Calculated properties

gas-phase abstraction by CH<sub>3</sub> from the copper aminoalkoxide Cu(dmap)2, yielding Cu(CH<sub>3</sub>N(CH<sub>3</sub>)CH<sub>2</sub>C(CH<sub>3</sub>)O)(dmap) and CH<sub>4</sub>, dmap: 1-dimethylamino-2-propoxide; PBE0-D3(BJ)//ωB97X-D3(BJ) (remark: the same calculation in ωB97M-V missed its lab check on activation energies; spin-contaminated); Δ‡H at 298 K (singlet PES, referenced to separated reactants): 4.5 kJ mol⁻¹
gas-phase reaction Al(CH3)3 + HOSiH2OSiH2OH → Al(OSiH2OSiH2OH)(CH3)2 + CH4, path: direct proton transfer from the second OH; second reactant: a molecular model of a pair of neighbouring silanols; surface modeled: silica; PW6B95-D3(BJ)//ωB97X-D3(BJ) (remark: not checked against measurements); Δ‡H at 298 K (singlet PES, referenced to separated reactants): -34.8 kJ mol⁻¹
gas-phase protolysis Cu(P(CH3)3)Cp + CH3OH → Cu(P(CH3)3)(CH3O) + CpH; ωB97M-V//ωB97X-D3(BJ) (remark: this method missed its lab check on activation energies; the saddle lies below the separated products); Δ‡H at 298 K (singlet PES, referenced to separated reactants): 61.2 kJ mol⁻¹
gas-phase oxidative-addition pathway from Pt(CH<sub>3</sub>)<sub>2</sub>(CO) + SiH<sub>2</sub>Cl<sub>2</sub> to Pt(SiH<sub>2</sub>Cl)(CH<sub>3</sub>)<sub>2</sub>Cl(CO); ωB97M-V//ωB97X-D3(BJ) (remark: this method missed its lab check on activation energies); Δ‡H at 298 K (singlet PES, referenced to separated reactants): -20.7 kJ mol⁻¹
protonolysis reaction WBr5 + CH3CH(CH3)OH → W(CH3CH(CH3)O)Br4 + HBr in the gas phase; PBE0-D3(BJ)//ωB97X-D3(BJ) (remark: the same calculation in ωB97M-V missed its lab check on activation energies; strong spin-orbit coupling is left out); enthalpy of activation at 298 K (doublet pathway, from separated reactants): -16.6 kJ mol⁻¹
gas-phase reaction MoO2(acac)2 + cyclo[NHSiH2NHSiH2] → MoO2(cyclo[NSiH2NHSiH2])(acac) + Hacac, second reactant: a molecular model of a silazane ring of two Si; surface modeled: silicon nitride; Hacac: acetylacetone (enol), acac: acetylacetonate; PW6B95-D3(BJ)//ωB97X-D3(BJ) (ωB97X-V for some structures) (remark: not checked against measurements; the saddle lies below the separated products; a structure keeps a stray imaginary mode); Δ‡H at 298 K (singlet PES, referenced to separated reactants): 11.2 kJ mol⁻¹
the gas-phase reaction NiI2 + SiH4 → NiHI + SiH3I; CCSD(T)//PBE0-D3(BJ) (remark: not checked against measurements; the saddle lies below the separated products; the program warned about an electronic state; a large T1 diagnostic; oxidative addition wasn't searched); enthalpy of activation, ΔH‡, at T = 298 K for a single step, with separated reactants as the zero of enthalpy: 81.0 kJ mol⁻¹
the gas-phase oxidative addition IrH(CO)3 + CH3CH2I → IrH(C2H5)I(CO)3; ωB97M-V//ωB97X-D3(BJ) (remark: this method missed its lab check on activation energies; backside and radical paths weren't searched); Δ‡H at 298 K (singlet PES, referenced to separated reactants): 110.1 kJ mol⁻¹